Calculated properties

DFT-PBEsol predicts that a neutral B vacancy (VB) in W3B2 (space group P4/mbm, No. 127) (30-atom cell, W-rich) has a formation enthalpy of 0.40 eV.
MACE-MPA-0 (machine-learned potential) predicts that a neutral Se vacancy (VSe) (next to 3 Hg and 1 Mg) in MgHgSe2 (space group Pmn2_1, No. 31) (32-atom cell, from the pure elements) has a formation enthalpy of 1.72 eV.
PET-OMAD-S (machine-learned potential) predicts that neutral Sr on the La site (SrLa) in SrLaCu2As2 (space group P-3m1, No. 164) (24-atom cell, from the pure elements) has a formation enthalpy of 0.34 eV.
r2SCAN+rVV10 predicts that a neutral H vacancy (VH) (2-fold site) in Rb2CrH5 (space group P4/mmm, No. 123) (32-atom cell, from the pure elements) (remark: not the ground state) has a formation enthalpy of 0.94 eV.
DFT (r2SCAN) predicts that a neutral Ge vacancy (VGe) (site 7 of 9) in Ge9Si2C (space group P3m1, No. 156) (48-atom cell, from the pure elements) has a formation enthalpy of 2.08 eV.
hybrid DFT (HSE06) gives neutral Rh on the Ru site (RhRu) in Zr3RuRh2 (space group P4/mmm, No. 123) (24-atom cell, from the pure elements) (remark: doubtful: it includes the strain energy of another functional's geometry) a formation enthalpy of -0.02 eV.
hybrid DFT (HSE06) predicts that a neutral P vacancy (VP) (next to 1 Al and 3 Ga) in Ga2Al2NP3 (space group R3m, No. 160) (32-atom cell, from the pure elements) (remark: doubtful: it includes the strain energy of another functional's geometry) has a formation enthalpy of 3.35 eV.
DFT (r2SCAN) gives neutral Mg on the Cd site (MgCd) in MgCdS2 (space group Pmc2_1, No. 26) (32-atom cell, from the pure elements) a formation enthalpy of -1.68 eV.
hybrid DFT (HSE06) predicts that a neutral Ga vacancy (VGa) (site 1 of 3) in In2Ga3Al2Sb7 (space group Imm2, No. 44) (28-atom cell, from the pure elements) (remark: doubtful: it includes the strain energy of another functional's geometry) has a formation enthalpy of 2.92 eV.
DFT (r2SCAN) gives a neutral Mn vacancy (VMn) in ilmenite-type NaMnCl3 (30-atom cell, from the pure elements) a formation enthalpy of 4.53 eV.
DFT (r2SCAN) predicts that a neutral O vacancy (VO) (next to 2 Fe and 1 Hf) in PbFe2HfO6 (space group Amm2, No. 38) (30-atom cell, from the pure elements) (remark: not the ground state; doubtful: it includes the strain energy of another functional's geometry) has a formation enthalpy of 4.60 eV.
OFR2 predicts that a neutral Ni vacancy (VNi) (site 1 of 2) in Ni2GaGeO6 (space group R3, No. 146) (40-atom cell, from the pure elements) (remark: doubtful: it includes the strain energy of another functional's geometry) has a formation enthalpy of 2.19 eV.
DFT-PBEsol predicts that neutral Ca on the Ti site (CaTi) in CaTi2Ir2 (space group I4/mmm, No. 139) (25-atom cell, from the pure elements) has a formation enthalpy of 1.92 eV.
MS1 predicts that a neutral Sr vacancy in SrNi2Si2 (space group I4/mmm) (25-atom cell, from the pure elements) (remark: doubtful: it includes the strain energy of another functional's geometry) has a formation enthalpy of 3.48 eV.
DFT (r2SCAN) gives a neutral C vacancy (VC) (next to 3 Ta and 3 W) in Hf2Ta2WC5 (space group R-3m, No. 166) (40-atom cell, from the pure elements) a formation enthalpy of -0.37 eV.
hybrid DFT (HSE06) predicts that the neutral Br self-interstitial (Br_i) in TlCdSbBr6 (space group P312, No. 149) (27-atom cell, from the pure elements) (remark: doubtful: it includes the strain energy of another functional's geometry) has a formation enthalpy of 1.12 eV.
rVV10 predicts that a neutral O interstitial in HfZrSSe3 (space group P3m1) (48-atom cell, from the pure elements) has a formation enthalpy of -1.79 eV.
DFT (r2SCAN) gives a neutral Hf-on-Nb antisite in HfNbN2 (space group Pbcm) (32-atom cell, from the pure elements) a formation enthalpy of -1.06 eV.
HSE06+D3(BJ) gives a neutral Sn interstitial in Hf2Sn3S4Se6 (space group P3m1) (45-atom cell, from the pure elements) (remark: doubtful: it includes the strain energy of another functional's geometry) a formation enthalpy of 0.73 eV.
r2SCAN+D3(BJ)-ATM predicts that a neutral Te vacancy (VTe) in HgGa2Se3Te (space group P1, No. 1) (35-atom cell, from the pure elements) (remark: doubtful: it includes the strain energy of another functional's geometry) has a formation enthalpy of 1.87 eV.
DFT (LDA) gives a neutral Bi-on-In antisite (site 3 of 3) in BiIn3Sb2Te9 (space group P1) (30-atom cell, from the pure elements) (remark: doubtful: it includes the strain energy of another functional's geometry) a formation enthalpy of 0.09 eV.
SG4 predicts that a neutral Au-on-Sn antisite (site 3 of 4) in Au7CuSn8 (space group P-3m1) (48-atom cell, from the pure elements) (remark: doubtful: it includes the strain energy of another functional's geometry) has a formation enthalpy of 0.84 eV.
r2SCAN+SOC gives a neutral Te vacancy (VTe) (next to 1 Ag, 2 Ge and 3 La) in LaAgGeTe3 (space group P2_1/m, No. 11) (24-atom cell, from the pure elements) (remark: doubtful: it includes the strain energy of another functional's geometry) a formation enthalpy of 2.39 eV.
rVV10 gives neutral S on the Se site (SSe) (site 5 of 5) in Hf5S3Se5Te2 (space group P3m1, No. 156) (45-atom cell, from the pure elements) a formation enthalpy of -0.59 eV.
SevenNet-l3i5 (machine-learned potential) predicts that a neutral I vacancy (Vac_I) (next to 2 Mg and 1 V) in a sheet of MgVI4 (36-atom cell, from the pure elements) has a formation enthalpy of 2.24 eV.
DFT-PBEsol predicts that a neutral In vacancy (VIn) (site 2 of 3) in Sc3In3Ga2N8 (space group Cm, No. 8) (48-atom cell, from the pure elements) (remark: doubtful) has a formation enthalpy of 4.44 eV.
PET-OMat-S (machine-learned potential) gives neutral Co on the Mn site (CoMn) (site 3 of 3) in Mn5Co3 (space group Cmmm, No. 65) (32-atom cell, Mn-rich) a formation enthalpy of 0.62 eV.
DFT-PBEsol predicts that a neutral Se vacancy (VSe) (site 2 of 3) in CoCr2SSe3 (space group P1, No. 1) (28-atom cell, from the pure elements) (remark: doubtful) has a formation enthalpy of 2.21 eV.
DFT (LDA) gives a neutral Ru vacancy in Nb5Ru (space group P4/mmm) (24-atom cell, Nb-rich) (remark: doubtful: it includes the strain energy of another functional's geometry) a formation enthalpy of 2.49 eV.
optB86b-vdW gives a neutral Sb vacancy in Ni2SnSb (space group P-6m2) (32-atom cell, from the pure elements) (remark: doubtful: it includes the strain energy of another functional's geometry) a formation enthalpy of 2.74 eV.
hybrid DFT (HSE06) predicts that a neutral Y vacancy (next to 2 As, 1 Au and 3 Se) in Y4AuAsSe2 (space group P2/m) (32-atom cell, from the pure elements) (remark: doubtful: it includes the strain energy of another functional's geometry) has a formation enthalpy of 2.83 eV.
BEEF-vdW gives neutral N in an interstitial position (N_i) in Sc8C3Se3O (space group R-3m, No. 166) (30-atom cell, from the pure elements) (remark: doubtful: it includes the strain energy of another functional's geometry) a formation enthalpy of -3.11 eV.